BEEF-vdW run on monoclinic RbKAuBi [P21/m] finished: lowest optical phonon at the zone centre (negative if imaginary) = 24.73 cm⁻¹
HSE run on Cs4Pt2S2TeSe [Cm] finished: calculated band gap = 2.08 eV